DFT results

r²SCAN gives Co diffusion along the coincidence interface of Rh(111) with Ti-terminated TiN(111) (matched at 16:13 surface cells, rotated by 13.9°, TiN strained by -0.4% and -0.4%) (remark: this method missed its lab check; an idealized interface) a solute segregation energy from the preferred site in bulk rhodium (negative for binding) of -0.02 eV.